First-principles data

With GGA-PBEsol, we obtain for trigonal BaZrV2O8 (barium zirconium vanadium oxide) (P-3m1) a median energy of the optical transitions of 6.756 eV. Calculations on Cr3Co (Pm-3n) (-1.6% uniaxial strain along [001]) with GGA-PBEsol yield a volume of 10.8 Å³ per atom. With rVV10, we obtain for CF2OS (P21/c) (-2.25% biaxial strain in the (010) plane, other dimensions held) (remark: doubtful) a hole mass (harmonic mean over directions) of 2.821 m_e. Calculations on Ag2SnS2Te (Cmc21) (+1.5% uniaxial strain along [100], other dimensions held) with GGA-PBEsol yield an energy relative to the unstrained cell of 1.215 meV/atom and a uniaxial stress, positive in tension of 1.040 GPa. With Stillinger-Weber (force field), we obtain for rhombohedral ordered Hg0.4Zn0.6Se (R3m) an elastic constant C44 of 19.19 GPa, a Poisson's ratio (Hill average) of 0.325, a longitudinal speed of sound in a polycrystal of 3.731 km/s, a transverse speed of sound in a polycrystal of 1.901 km/s and an elastic Debye temperature of 217.5 K. Calculations on orthorhombic AsNiO3 (Pnma) with PET-OMat-S (machine-learned potential) (remark: not the ground state) yield a bulk modulus of 104 GPa. With OFR2, we obtain for tetragonal LaAuCuGa2 intermetallic (P4/nmm) (+1% (001) biaxial strain) a density of states within about 0.2 eV of the Fermi level of 0.572 states/eV per atom. Calculations on monoclinic yttrium disulfide (YS2) (P2_1/c) with r2SCANh yield a calculated band gap of 1.21 eV. With SOGGA, we obtain for rhombohedral V2Ru3Ir3 intermetallic (R-3m) a calculated band gap of 0.00 eV. Calculations on rhombohedral Sc2InSe (scandium indium selenide) (R3m) with PET-OMAD-S (machine-learned potential) (remark: without LO-TO splitting) yield a highest zone-center phonon frequency of 274 cm⁻¹. With optPBE-vdW, we obtain for monoclinic Zr2CoSb (zirconium cobalt antimonide) (P2_1/m) a formation energy of -0.55 eV per atom. Calculations on TiAl2 (I41/amd) with TPSS yield a density of states within about 0.4 eV of the Fermi level of 0.453 states/eV per atom. Calculations on trigonal Hf5TaVC3 (hafnium tantalum vanadium carbide) (P3m1) (under 1.5 GPa) with r²SCAN yield a change in volume of -1.074 %. Calculations on rhombohedral Cu2Cr3TaS8 (copper chromium tantalum sulfide) (R-3m) (two-up, one-down spin sequence) with HSE yield a net magnetic moment of 0.21 μB per atom. Calculations on tetragonal LaScOS2 (P4/nmm) with r²SCAN yield an onset of strong absorption (10 per μm) of 2.709 eV, a reflectance at 589 nm of 23.55 %, a refractive index at 589 nm of 2.885, an extinction coefficient at 589 nm of 0.034, a refractive index at 193 nm of 2.235 and an extinction coefficient at 193 nm of 1.353. With HSE, we obtain for trigonal KCrOsO6 (potassium chromium osmium oxide) (P312) a calculated band gap of 0.69 eV. With r²SCAN, we obtain for tetragonal Ca2MgSi2Se7 (P-42_1m) a formation energy of -1.23 eV per atom. With GGA-PBEsol, we obtain for rhombohedral Sc2Al3BN6 (R3) (+2% (0001) biaxial strain) a mean electron effective mass of 1.18 electron masses. Calculations on tetragonal MnPtZn2 intermetallic (I4/mmm) (under 3 GPa) with r²SCAN yield a density of states within about 0.2 eV of the Fermi level of 0.279 states/eV per atom, a mean Fermi velocity of 7.642 10⁵ m/s, a spin polarisation near the Fermi level of -7.47 %, a shear modulus (Hill average) of 64.37 GPa, a Young's modulus (Hill average) of 170.3 GPa and an elastic constant C11 of 237.6 GPa. Calculations on monoclinic C2H8ZnN2O4Te2 (P2_1/c) (under 8 GPa) with r2SCAN+rVV10 yield a calculated smallest direct gap of 2.292 eV. Calculations on rhombohedral In6WO12 (indium tungsten oxide) (R-3) (in the Tl6WO12 lattice) with evGW0@PBEsol yield a calculated band gap of 2.00 eV. With r2SCAN0, we obtain for tetragonal LiAg2TaSe4 (lithium silver tantalum selenide) (I-4) a calculated smallest direct gap of 3.469 eV. With r²SCAN, we obtain for monoclinic In5AlN6 (indium aluminum nitride) (Pm) a volume of 14.7 Å³ per atom. With HSE, we obtain for orthorhombic Zr2TiPd2Si3 (zirconium titanium palladium silicide) (Cmc2_1) a formation energy of -1.01 eV per atom.